Simulation summary

When CdSb2 [Pna21] is calculated with PBE, the hole effective mass (harmonic mean over directions) is 0.360 mₑ, the G_H is 14.64 GPa, the Hill Young's modulus E_H is 38.15 GPa, the isotropic Poisson ratio (VRH) is 0.303 and the speed of sound (longitudinal, polycrystalline) is 3.126 km s⁻¹. When PbGeTi2O6 [P4/mmm] (on the lattice of PbGeHf2O6) is calculated with PBEsol (remark: doubtful), the hole effective mass (harmonic mean over directions) is 1.136 mₑ. We ran SCAN on MgCO3 [Pnma] (remark: doubtful) and found that its hole effective mass (harmonic mean over directions) is 4.649 mₑ. We ran PBE+D3(BJ) on MgZnNBr [R3m] (at 1 GPa) and found that its hole effective mass (harmonic mean over directions) is 0.671 mₑ. When B6P3AsSb2 [Pm] is calculated with revPBE, the hole effective mass (harmonic mean over directions) is 0.264 mₑ. We ran revPBE on wurtzite boron nitride and found that its hole effective mass (harmonic mean over directions) is 0.696 mₑ. We ran PBE on ordered AlP0.5As0.5 [R3m] and found that its hole effective mass (harmonic mean over directions) is 0.278 mₑ, its G_H is 43.34 GPa, its Hill Young's modulus E_H is 108.9 GPa, its c11 is 140.4 GPa and its c12 is 46.06 GPa. When an isolated sheet of PbHgSe2 (-0.75% biaxial strain in its plane) is calculated with LDA, the hole effective mass (harmonic mean over directions) is 0.104 mₑ, the strain energy per atom is 0.939 meV atom⁻¹ and the average in-plane stress (tensile positive) is -0.496 N/m. When HfZrTi2O8 [C222] (+3% uniaxial strain along [010]) is calculated with mBJ (remark: doubtful), the hole effective mass (harmonic mean over directions) is 4.118 mₑ. We ran r2SCAN on a sheet of Hf2TeSeS2 and found that its hole effective mass (harmonic mean over directions) is 0.236 mₑ. We ran PBE on a sheet of Sc2Te3 (+2% uniaxial strain along a shortest lattice vector, other dimensions held) and found that its hole effective mass (harmonic mean over directions) is 0.178 mₑ, its strain energy per atom is 2.240 meV atom⁻¹ and its uniaxial stress (tension positive) is 1.235 N/m. We ran PBE+D3(BJ) on an isolated sheet of CuAlI4 (remark: doubtful) and found that its hole effective mass (harmonic mean over directions) is 0.827 mₑ. When ordered Sc0.5In0.5N [R-3m] is calculated with PBE, the hole effective mass (harmonic mean over directions) is 0.419 mₑ, the G_H is 100.4 GPa, the Hill Young's modulus E_H is 253.9 GPa, the c11 is 355.9 GPa and the c12 is 103.6 GPa. When Tl3AsS3 [R3m] is calculated with LDA, the hole effective mass (harmonic mean over directions) is 0.357 mₑ. We ran RPBE on In2Ga2AlP5 [R3m] and found that its hole effective mass (harmonic mean over directions) is 0.248 mₑ. We ran PBEsol on Ba2ZrTiO6 [Amm2] (+1% biaxial strain in the (001) plane) and found that its hole effective mass (harmonic mean over directions) is 1.242 mₑ, its strain energy per atom is 2.468 meV atom⁻¹ and its average in-plane normal stress (+ tensile, − compressive) is 3.020 GPa. We ran LAK on ordered Mg0.375Zn0.625Se [Pm] and found that its hole effective mass (harmonic mean over directions) is 0.463 mₑ. We ran GLLB-SC on defect chalcopyrite cadmium gallium selenide and found that its hole effective mass (harmonic mean over directions) is 0.392 mₑ. When YScInN3 [P3m1] is calculated with revPBE (remark: doubtful), the hole effective mass (harmonic mean over directions) is 0.555 mₑ. We ran r2SCAN on CSiO4 [P321] and found that its hole effective mass (harmonic mean over directions) is 1.625 mₑ. We ran PBE on K2HF [P4/mmm] (+3% biaxial strain in the (110) plane) and found that its hole effective mass (harmonic mean over directions) is 1.311 mₑ. When SnBiSbTe4 [R3m] is calculated with optB86b-vdW (remark: doubtful: the gap is so narrow that the bands may be inverted), the hole effective mass (harmonic mean over directions) is 0.069 mₑ. We ran PBE on Mg3Cd3Zn2O8 [Pmm2] (+3% biaxial strain in the (001) plane) (remark: doubtful) and found that its hole effective mass (harmonic mean over directions) is 3.620 mₑ. We ran PBEsol+D3(BJ) on ScGaO3 [R32] (at 8 GPa) (remark: doubtful) and found that its hole effective mass (harmonic mean over directions) is 2.403 mₑ. When YGa2N3 [Immm] is calculated with LDA (remark: doubtful), the hole effective mass (harmonic mean over directions) is 0.624 mₑ. When GaAlO3 [Cm] is calculated with WC, the hole effective mass (harmonic mean over directions) is 3.378 mₑ. We ran PW91 on lead zirconate [P4mm] (+2% biaxial strain in the (001) plane, other dimensions held) and found that its hole effective mass (harmonic mean over directions) is 0.648 mₑ. When In4Ga4SSe7 [P3m1] (-0.75% biaxial strain in the (0001) plane) is calculated with PBEsol+D3, the hole effective mass (harmonic mean over directions) is 0.436 mₑ. We ran LDA on ordered Sn0.5Si0.5O2 [F-43m] (remark: doubtful) and found that its hole effective mass (harmonic mean over directions) is 2.448 mₑ. We ran WC on lutetium niobate [P21] (remark: doubtful) and found that its hole effective mass (harmonic mean over directions) is 2.153 mₑ. When BaSrHfZrO6 [P2/m] (at 2 GPa) is calculated with RPBE (remark: doubtful), the hole effective mass (harmonic mean over directions) is 1.408 mₑ. When Cu2CdZrSe4 [I-42m] is calculated with PBEsol (remark: doubtful), the hole effective mass (harmonic mean over directions) is 1.232 mₑ.